DFT results

When WP2 (Cmc21) is calculated with DFT-PBEsol, the density of states within about 0.4 eV of the Fermi energy is 0.182 states/eV per atom. When a neutral In vacancy (site 2 of 5) in In5NP4 (Cm) (30-atom cell) is calculated with DFT (r2SCAN), the average nearest-neighbor outward relaxation at the defect site is -0.261 Å and the largest displacement magnitude among host-lattice atoms is 0.276 Å.